According to DFT-PBEsol, Cu$_2$F$_6$Sr [#162] has a frequency of the lowest Γ-point optical mode (negative values denote imaginary frequencies) of 89.83 cm⁻¹.